First-principles data

NiMgPr4(311) (space group F-43m), no spin | DFT-r2SCAN | surface energy per unit area 1.0 J/m2
InLuF6(100) (space group Pmn21) | DFT-r2SCAN | surface energy per unit area 0.5 J/m2